Computed values

a (010)-oriented orthorhombic TiZrSi₄ surface in Amm2 (film thickness 7.2 Å) was studied in DFT-PBE, where its density of states within about 0.2 eV of the Fermi level equals 0.702 states/eV per atom.
a (001)-oriented MnP-type nickel monosilicide surface in Pnma (film thickness 5.6 Å) was studied in DFT-PBE, where its density of states within about 0.2 eV of the Fermi level equals 0.639 states/eV per atom.
Within DFT-PBE, a (100)-oriented monoclinic TaTiGe₂Si₂ surface in C2 (film thickness 4.3 Å) is found to have a density of states within about 0.2 eV of the Fermi level of 0.429 states/eV per atom.
a (110)-oriented double perovskite OsLiBa₂O₆ surface (film thickness 11.4 Å) was studied in DFT-PBEsol, where its density of states within about 0.2 eV of the Fermi level equals 0.510 states/eV per atom.
Within DFT-PBEsol, a (110)-oriented tetragonal Ni₂Pt surface in I4/mmm (film thickness 9.3 Å) is found to have a density of states within about 0.2 eV of the Fermi level of 1.613 states/eV per atom, a spin polarisation near the Fermi level of -65.39 % and a largest spin moment on one atom of 0.740 μB.
a (010)-oriented orthorhombic NiFeB₂ surface in Pmn2₁ (film thickness 15.3 Å) was studied in DFT-PBE, where its density of states within about 0.2 eV of the Fermi level equals 0.581 states/eV per atom.
a (110)-oriented cubic Ru₂NbTi surface in Fm3̄m (film thickness 6.6 Å) was studied in DFT-PBEsol, where its density of states within about 0.2 eV of the Fermi level equals 0.741 states/eV per atom.
a (112̄0)-oriented rhombohedral NbHfCN surface in R3m (film thickness 9.6 Å) was studied in DFT-PBE (remark: doubtful), where its density of states within about 0.2 eV of the Fermi level equals 0.292 states/eV per atom.
a (001)-oriented monoclinic SnInAu surface in C2/m (film thickness 11.6 Å) was studied in DFT-r2SCAN, where its density of states within about 0.2 eV of the Fermi level equals 0.379 states/eV per atom.
Within DFT (LDA), an atomically thin sheet of monoclinic Sn₃TiSe₈ in P2/m (1-layer-thick film) (remark: doubtful) is found to have a density of states within about 0.2 eV of the Fermi level of 0.290 states/eV per atom.
Within DFT-PBE, a (010)-oriented monoclinic PdTiSi₂ surface in P2₁/m (film thickness 3.5 Å) is found to have a density of states within about 0.2 eV of the Fermi level of 0.768 states/eV per atom.
Within DFT-r2SCAN, a (110)-oriented rock-salt yttrium monoantimonide surface in Fm3̄m (film thickness 6.5 Å) is found to have a density of states within about 0.2 eV of the Fermi level of 0.318 states/eV per atom.
Within DFT-PBE, a (001)-oriented orthorhombic SnCuNi₂ surface in Cmcm (film thickness 4.3 Å) is found to have a density of states within about 0.2 eV of the Fermi level of 0.631 states/eV per atom.
Within DFT-PBE, a (110)-oriented NaTl-type lithium aluminide surface (film thickness 11.2 Å) is found to have a density of states within about 0.2 eV of the Fermi level of 0.242 states/eV per atom.
Within DFT-PBEsol, a (010)-oriented orthorhombic WNbGeSi₃ surface in Amm2 (film thickness 9.2 Å) is found to have a density of states within about 0.2 eV of the Fermi level of 0.580 states/eV per atom.
a (112̄0)-oriented hexagonal MoHfN₂ surface in P6̄m2 (film thickness 7.4 Å) was studied in DFT-PBEsol, where its density of states within about 0.2 eV of the Fermi level equals 0.666 states/eV per atom.